Computed values

Compound & Symmetry & Theory & Mean atomic volume [Å3/atom] \\
\hline
AlGa4BAs6 & P3m1 & PET-OMat-S (machine-learned potential) & 22.1 \\
Sn2S3Se & P-1 & PET-OMat-S+D3(BJ) (machine-learned potential) & 23.6 \\